crystal	symmetry	functional	remark	result
AlO2Pd	R-3m, No. 166	SevenNet-0 (machine-learned potential)	-	shear modulus (Hill average) 78.31 GPa; Young's modulus (Hill average) 208.0 GPa; elastic constant C11 306.3 GPa; elastic constant C12 133.5 GPa; elastic constant C13 105.5 GPa; elastic constant C33 553.1 GPa
CaNa2S2	P-3m1, No. 164	PET-OMat-S+D3(BJ) (machine-learned potential)	-	shear modulus (Hill average) 25.37 GPa; Young's modulus (Hill average) 63.57 GPa; elastic constant C11 76.27 GPa; elastic constant C12 28.53 GPa; elastic constant C13 28.10 GPa; elastic constant C33 64.76 GPa
Al2P2Se5S	Cm	PET-OMAD-S+D3(BJ) (machine-learned potential)	-	shear modulus (Hill average) 12.04 GPa; Young's modulus (Hill average) 31.65 GPa; highest zone-centre vibration of the computed cell 446.4 cm⁻¹; energy of mixing from AlPSe3 and AlPS3 in the C2/m structure 30.54 meV/atom; Poisson's ratio (Hill average) 0.315
GaMg4NbO8	F-43m, No. 216	PET-MAD-S 1.6 (machine-learned potential)	-	shear modulus (Hill average) 78.80 GPa; Young's modulus (Hill average) 201.6 GPa; elastic constant C11 230.5 GPa; elastic constant C12 112.9 GPa; elastic constant C44 95.90 GPa; Poisson's ratio (Hill average) 0.279
AlCo3CuW	I4/mmm, No. 139	DFT (r2SCAN)	doubtful	shear modulus (Hill average) 93.39 GPa; Young's modulus (Hill average) 237.8 GPa; highest zone-centre vibration of the computed cell 347.4 cm⁻¹; Poisson's ratio (Hill average) 0.273; longitudinal speed of sound in a polycrystal 5.348 km/s; transverse speed of sound in a polycrystal 2.987 km/s
HfSnTe4	I-4, No. 82	DFT-PBEsol	-	shear modulus (Hill average) 6.47 GPa; Young's modulus (Hill average) 16.92 GPa; elastic constant C11 18.76 GPa; elastic constant C12 10.07 GPa; elastic constant C13 13.36 GPa; elastic constant C33 23.85 GPa
Hf4O2SnZn	P-6m2, No. 187	SevenNet-l3i5 (machine-learned potential)	-	shear modulus (Hill average) 35.35 GPa; Young's modulus (Hill average) 97.00 GPa; elastic constant C11 187.1 GPa; elastic constant C12 93.15 GPa; elastic constant C13 103.1 GPa; elastic constant C33 164.4 GPa
Pb6S2Te3Se	Cm	PET-OMat-S (machine-learned potential)	-	shear modulus (Hill average) 16.54 GPa; Young's modulus (Hill average) 42.46 GPa; highest zone-centre vibration of the computed cell 175.3 cm⁻¹; energy of mixing from Pb3STe2 and Pb3SSe2 in the P-3m1 structure 3.642 meV/atom; Poisson's ratio (Hill average) 0.284; longitudinal speed of sound in a polycrystal 2.662 km/s